- P63/mmc BN(0001) on P3121 GaPO4(0001): r2SCAN+rVV10 with HSE06 band edges valence band lineup (BN measured from GaPO<sub>4</sub>) 2.42 eV, conduction band lineup (BN measured from GaPO<sub>4</sub>) 1.22 eV
- Fm-3m CaF2(111) on P4/nmm BaHBr(001): r2SCAN+rVV10 interface separation energy 0.194 J m-2, shortest nearest-neighbor distance across the interface 2.90 Å, interface dipole -0.611 eV